Simulation summary

[r2SCAN] Pca2₁ Hf0.5Zr0.5O2 with 6.25% Sc on cation sites and 3.12% H on anion sites, stress-free, one quasi-random Hf15Zr15Sc2O62H2 cell, uniform polarization reversal with oxygen crossing the cation planes, through Pbcm (remark: the same calculation in r2SCAN+rVV10 missed its lab check; real films switch at far lower fields): theoretical intrinsic coercivity from the steepest slope of the polarization-reversal path, forward = 15.7 MV/cm, intrinsic coercive field from the maximum slope of the switching path, backward = 15.6 MV/cm
[r2SCAN] Zn-Hf co-doped wurtzite GaN with 8.33% Zn and 8.33% Hf on the cation sites, (0001) film at -2% biaxial strain, one quasi-random Ga40Zn4Hf4N48 cell, uniform polarization reversal through the layered hexagonal structure (remark: the same calculation in r2SCAN+rVV10 missed its lab check; real films switch at far lower fields): theoretical intrinsic coercivity from the steepest slope of the polarization-reversal path, forward = 43.6 MV/cm, intrinsic coercive field from the maximum slope of the switching path, backward = 42.9 MV/cm
[PBEsol] Pca2_1 HfO2:(Y,Ti) with 12.5% Y and 6.25% Ti on the cation sublattice and 3.12% charge-compensating V_O on the O sublattice, stress-free, one quasi-random Hf26Y4Ti2O62 cell, uniform polarization reversal with oxygen crossing the cation planes, through Pbcm (remark: the same calculation in r2SCAN+rVV10 missed its lab check; the polar phase is strongly distorted; real films switch at far lower fields): theoretical intrinsic coercivity from the steepest slope of the polarization-reversal path, forward = 16.8 MV/cm, intrinsic coercive field from the maximum slope of the switching path, backward = 25.3 MV/cm
[r2SCAN] ZrO2, polar orthorhombic phase (Pca21), (011) film at +1% biaxial strain, uniform polarization reversal through the tetragonal structure (remark: the same calculation in r2SCAN+rVV10 missed its lab check; real films switch at far lower fields): theoretical intrinsic coercivity from the steepest slope of the polarization-reversal path, forward = 9.9 MV/cm, intrinsic coercive field from the maximum slope of the switching path, backward = 10.1 MV/cm
[LDA] oxygen-deficient ferroelectric o-phase Hf0.5Zr0.5O2 (Pca2_1), uncompensated, O-site vacancy fraction 1.56%, (111) film at 0% biaxial strain, one quasi-random Hf16Zr16O63 cell, uniform polarization reversal through the tetragonal structure (remark: the same calculation in r2SCAN+rVV10 missed its lab check; real films switch at far lower fields): theoretical intrinsic coercivity from the steepest slope of the polarization-reversal path, forward = 14.7 MV/cm, intrinsic coercive field from the maximum slope of the switching path, backward = 14.6 MV/cm
[LDA] polar o-ZrO2 with 3.12% of the cations replaced by Be and 1.56% of the O sites left vacant as compensation, (111) film at -2% biaxial strain, one quasi-random Zr31BeO63 cell, uniform polarization reversal with oxygen crossing the cation planes, through Pbcm (remark: the same calculation in r2SCAN+rVV10 missed its lab check; real films switch at far lower fields): theoretical intrinsic coercivity from the steepest slope of the polarization-reversal path, forward = 19.0 MV/cm, intrinsic coercive field from the maximum slope of the switching path, backward = 11.3 MV/cm
[LDA] polar o-ZrO2 with 6.25% of the cations replaced by Er and 1.56% of the O sites left vacant as compensation, (001) film at -2% biaxial strain, one quasi-random Zr30Er2O63 cell, uniform polarization reversal with the polar and spacer layers swapping roles (remark: the same calculation in r2SCAN+rVV10 missed its lab check; real films switch at far lower fields): theoretical intrinsic coercivity from the steepest slope of the polarization-reversal path, forward = 10.9 MV/cm, intrinsic coercive field from the maximum slope of the switching path, backward = 8.9 MV/cm
[r2SCAN] wurtzite GaN with Be on 8.33% of the cation sites and Ti on 8.33% of the cation sites, stress-free, one quasi-random Ga40Be4Ti4N48 cell, uniform polarization reversal through the layered hexagonal structure (remark: the same calculation in r2SCAN+rVV10 missed its lab check; real films switch at far lower fields): theoretical intrinsic coercivity from the steepest slope of the polarization-reversal path, forward = 30.1 MV/cm, intrinsic coercive field from the maximum slope of the switching path, backward = 29.3 MV/cm
[PBEsol] polar Pca2₁ ZrO2 with cation-site fractions of 6.25% La and 6.25% Nb, (001) film at 0% biaxial strain, one quasi-random Zr28La2Nb2O64 cell, uniform polarization reversal with the polar and spacer layers swapping roles (remark: the same calculation in r2SCAN+rVV10 missed its lab check; real films switch at far lower fields): theoretical intrinsic coercivity from the steepest slope of the polarization-reversal path, forward = 6.2 MV/cm, intrinsic coercive field from the maximum slope of the switching path, backward = 6.8 MV/cm
[r2SCAN] wurtzite GaN with Mg on 16.7% of the cation sites and Zr on 16.7% of the cation sites, (0001) film at -2% biaxial strain, one quasi-random Ga32Mg8Zr8N48 cell, uniform polarization reversal through the layered hexagonal structure (remark: the same calculation in r2SCAN+rVV10 missed its lab check; real films switch at far lower fields): theoretical intrinsic coercivity from the steepest slope of the polarization-reversal path, forward = 34.7 MV/cm, intrinsic coercive field from the maximum slope of the switching path, backward = 34.8 MV/cm
[LDA] polar orthorhombic (Pca21) HfO2 with La on 6.25% of the cation sites and compensating vacancies on 1.56% of the O sites, (111) film at 0% biaxial strain, one quasi-random Hf30La2O63 cell, uniform polarization reversal with the polar and spacer layers swapping roles (remark: the same calculation in r2SCAN+rVV10 missed its lab check; another path to the same state is lower; real films switch at far lower fields): theoretical intrinsic coercivity from the steepest slope of the polarization-reversal path, forward = 13.7 MV/cm, intrinsic coercive field from the maximum slope of the switching path, backward = 6.9 MV/cm
[r2SCAN+rVV10] polar orthorhombic (Pca21) ZrO2 with Sr on 3.12% of the cation sites and Mo on 3.12% of the cation sites, stress-free, one quasi-random Zr30SrMoO64 cell, uniform polarization reversal with oxygen crossing the cation planes, through Pbcm (remark: this method missed its lab check; real films switch at far lower fields): theoretical intrinsic coercivity from the steepest slope of the polarization-reversal path, forward = 13.7 MV/cm, intrinsic coercive field from the maximum slope of the switching path, backward = 14.5 MV/cm
[PBEsol] polar Pca2₁ ZrO2 with cation-site fractions of 6.25% Mg and 12.5% Ta, stress-free, one quasi-random Zr26Ta4Mg2O64 cell, uniform polarization reversal with oxygen crossing the cation planes, through Pbcm (remark: the same calculation in r2SCAN+rVV10 missed its lab check; real films switch at far lower fields): theoretical intrinsic coercivity from the steepest slope of the polarization-reversal path, forward = 14.9 MV/cm, intrinsic coercive field from the maximum slope of the switching path, backward = 16.3 MV/cm
[r2SCAN] polar orthorhombic (Pca21) Hf0.25Zr0.75O2 with La on 12.5% of the cation sites and compensating vacancies on 3.12% of the O sites, stress-free, one quasi-random Zr21Hf7La4O62 cell, uniform polarization reversal with oxygen crossing the cation planes, through Pbcm (remark: the same calculation in r2SCAN+rVV10 missed its lab check; the polar phase is strongly distorted; includes an atom's hop to another site; real films switch at far lower fields): theoretical intrinsic coercivity from the steepest slope of the polarization-reversal path, forward = 15.2 MV/cm, intrinsic coercive field from the maximum slope of the switching path, backward = 16.3 MV/cm
[LDA] polar o-ZrO2 with 6.25% of the cations replaced by Nd and 1.56% of the O sites left vacant as compensation, (111) film at -2% biaxial strain, one quasi-random Zr30Nd2O63 cell, uniform polarization reversal with oxygen crossing the cation planes, through Pbcm (remark: the same calculation in r2SCAN+rVV10 missed its lab check; real films switch at far lower fields): theoretical intrinsic coercivity from the steepest slope of the polarization-reversal path, forward = 14.6 MV/cm, intrinsic coercive field from the maximum slope of the switching path, backward = 13.6 MV/cm
[r2SCAN+rVV10] polar Pca2₁ HfO2 with cation-site fractions of 12.5% Y and 6.25% Mo, stress-free, one quasi-random Hf26Y4Mo2O64 cell, uniform polarization reversal through the tetragonal structure (remark: this method missed its lab check; probably an upper bound; real films switch at far lower fields): theoretical intrinsic coercivity from the steepest slope of the polarization-reversal path, forward = 11.7 MV/cm, intrinsic coercive field from the maximum slope of the switching path, backward = 9.6 MV/cm
[LDA] polar o-HfO2 with 3.12% of the cations replaced by Be and 1.56% of the O sites left vacant as compensation, (111) film at -2% biaxial strain, one quasi-random Hf31BeO63 cell, uniform polarization reversal with the polar and spacer layers swapping roles (remark: the same calculation in r2SCAN+rVV10 missed its lab check; real films switch at far lower fields): theoretical intrinsic coercivity from the steepest slope of the polarization-reversal path, forward = 13.7 MV/cm, intrinsic coercive field from the maximum slope of the switching path, backward = 15.4 MV/cm
[LDA] polar o-Hf0.5Zr0.5O2 with 3.12% of the cations replaced by Ba and 1.56% of the O sites left vacant as compensation, (001) film at -1% biaxial strain, one quasi-random Zr16Hf15BaO63 cell, uniform polarization reversal with oxygen crossing the cation planes, through Pbcm (remark: the same calculation in r2SCAN+rVV10 missed its lab check; real films switch at far lower fields): theoretical intrinsic coercivity from the steepest slope of the polarization-reversal path, forward = 19.0 MV/cm, intrinsic coercive field from the maximum slope of the switching path, backward = 21.3 MV/cm
[LDA] polar orthorhombic (Pca21) ZrO2 with N on 3.12% of the anion sites and Cl on 3.12% of the anion sites, stress-free, Zr32O60N2Cl2 cell, uniform polarization reversal with oxygen crossing the cation planes, through Pbcm (remark: the same calculation in r2SCAN+rVV10 missed its lab check; real films switch at far lower fields): theoretical intrinsic coercivity from the steepest slope of the polarization-reversal path, forward = 14.1 MV/cm, intrinsic coercive field from the maximum slope of the switching path, backward = 13.9 MV/cm
[PBEsol] w-ZnS:Ca with Ca at 16.7% of cation sites, stress-free, one quasi-random Zn40Ca8S48 cell, uniform polarization reversal through the layered hexagonal structure (remark: the same calculation in r2SCAN+rVV10 missed its lab check; real films switch at far lower fields): theoretical intrinsic coercivity from the steepest slope of the polarization-reversal path, forward = 26.7 MV/cm, intrinsic coercive field from the maximum slope of the switching path, backward = 27.3 MV/cm
[r2SCAN+rVV10] polar o-HfO2 with 6.25% of the cations replaced by Lu and 1.56% of the O sites left vacant as compensation, (111) film at 0% biaxial strain, one quasi-random Hf30Lu2O63 cell, uniform polarization reversal through the tetragonal structure (remark: this method missed its lab check; real films switch at far lower fields): theoretical intrinsic coercivity from the steepest slope of the polarization-reversal path, forward = 15.2 MV/cm, intrinsic coercive field from the maximum slope of the switching path, backward = 14.6 MV/cm
[r2SCAN] polar o-HfO2 with 6.25% of the cations replaced by Er and 1.56% of the O sites left vacant as compensation, (001) film at +2% biaxial strain, one quasi-random Hf30Er2O63 cell, uniform polarization reversal with oxygen crossing the cation planes, through Pbcm (remark: the same calculation in r2SCAN+rVV10 missed its lab check; real films switch at far lower fields): theoretical intrinsic coercivity from the steepest slope of the polarization-reversal path, forward = 18.8 MV/cm, intrinsic coercive field from the maximum slope of the switching path, backward = 18.4 MV/cm
[LDA] Ca-Hf co-doped wurtzite AlN with 8.33% Ca and 8.33% Hf on the cation sites, (0001) film at -2% biaxial strain, one quasi-random Al40Ca4Hf4N48 cell, uniform polarization reversal through the layered hexagonal structure (remark: the same calculation in r2SCAN+rVV10 missed its lab check; real films switch at far lower fields): theoretical intrinsic coercivity from the steepest slope of the polarization-reversal path, forward = 38.7 MV/cm, intrinsic coercive field from the maximum slope of the switching path, backward = 36.9 MV/cm
[r2SCAN] Mg-Zr co-doped wurtzite AlN with 16.7% Mg and 16.7% Zr on the cation sites, (0001) film at -3% biaxial strain, one quasi-random Al32Mg8Zr8N48 cell, uniform polarization reversal through the layered hexagonal structure (remark: the same calculation in r2SCAN+rVV10 missed its lab check; real films switch at far lower fields): theoretical intrinsic coercivity from the steepest slope of the polarization-reversal path, forward = 38.0 MV/cm, intrinsic coercive field from the maximum slope of the switching path, backward = 37.4 MV/cm
[r2SCAN+rVV10] polar Pca2₁ HfO2 with cation-site fractions of 3.12% Sr and 6.25% Nb, stress-free, one quasi-random Hf29Nb2SrO64 cell, uniform polarization reversal with oxygen crossing the cation planes, through Pbcm (remark: this method missed its lab check; real films switch at far lower fields): theoretical intrinsic coercivity from the steepest slope of the polarization-reversal path, forward = 17.6 MV/cm, intrinsic coercive field from the maximum slope of the switching path, backward = 18.4 MV/cm
[r2SCAN] polar orthorhombic Hf0.75Zr0.25O2 with Si substituting for 3.12% of the cations, stress-free, one quasi-random Hf23Zr8SiO64 cell, uniform polarization reversal with the polar and spacer layers swapping roles (remark: the same calculation in r2SCAN+rVV10 missed its lab check; another path to the same state is lower; real films switch at far lower fields): theoretical intrinsic coercivity from the steepest slope of the polarization-reversal path, forward = 10.5 MV/cm, intrinsic coercive field from the maximum slope of the switching path, backward = 10.6 MV/cm
[PBEsol] wurtzite-type ZnO containing Ga at 12.5% of cation sites and charge-balancing cation vacancies at 6.25% of cation sites, stress-free, one quasi-random Zn39Ga6O48 cell, uniform polarization reversal through the layered hexagonal structure (remark: the same calculation in r2SCAN+rVV10 missed its lab check; real films switch at far lower fields): theoretical intrinsic coercivity from the steepest slope of the polarization-reversal path, forward = 14.5 MV/cm, intrinsic coercive field from the maximum slope of the switching path, backward = 12.2 MV/cm
[r2SCAN+rVV10] polar Pca2₁ Hf0.5Zr0.5O2 with cation-site fractions of 6.25% Y and 6.25% Ta, (001) film at -2% biaxial strain, one quasi-random Hf14Zr14Y2Ta2O64 cell, uniform polarization reversal with oxygen crossing the cation planes, through Pbcm (remark: this method missed its lab check; real films switch at far lower fields): theoretical intrinsic coercivity from the steepest slope of the polarization-reversal path, forward = 18.5 MV/cm, intrinsic coercive field from the maximum slope of the switching path, backward = 18.7 MV/cm
[r2SCAN+rVV10] Ca-Ti co-doped wurtzite AlN with 16.7% Ca and 16.7% Ti on the cation sites, (0001) film at -1% biaxial strain, one quasi-random Al32Ca8Ti8N48 cell, uniform polarization reversal through the layered hexagonal structure (remark: this method missed its lab check; real films switch at far lower fields): theoretical intrinsic coercivity from the steepest slope of the polarization-reversal path, forward = 35.7 MV/cm, intrinsic coercive field from the maximum slope of the switching path, backward = 34.5 MV/cm
[PBEsol] wurtzite GaN with In on 16.7% of the cation sites, (0001) film at -1% biaxial strain, one quasi-random Ga40In8N48 cell, uniform polarization reversal through the layered hexagonal structure (remark: the same calculation in r2SCAN+rVV10 missed its lab check; real films switch at far lower fields): theoretical intrinsic coercivity from the steepest slope of the polarization-reversal path, forward = 45.6 MV/cm, intrinsic coercive field from the maximum slope of the switching path, backward = 45.7 MV/cm
[r2SCAN+rVV10] polar orthorhombic (Pca21) Hf0.5Zr0.5O2 with Al on 6.25% of the cation sites and F on 3.12% of the anion sites, stress-free, one quasi-random Hf15Zr15Al2O62F2 cell, uniform polarization reversal with oxygen crossing the cation planes, through Pbcm (remark: this method missed its lab check; real films switch at far lower fields): theoretical intrinsic coercivity from the steepest slope of the polarization-reversal path, forward = 14.4 MV/cm, intrinsic coercive field from the maximum slope of the switching path, backward = 14.4 MV/cm
[LDA] wurtzite GaN with Ca on 16.7% of the cation sites and Ti on 16.7% of the cation sites, (0001) film at +2% biaxial strain, one quasi-random Ga32Ca8Ti8N48 cell, uniform polarization reversal through the layered hexagonal structure (remark: the same calculation in r2SCAN+rVV10 missed its lab check; real films switch at far lower fields): theoretical intrinsic coercivity from the steepest slope of the polarization-reversal path, forward = 22.1 MV/cm, intrinsic coercive field from the maximum slope of the switching path, backward = 21.7 MV/cm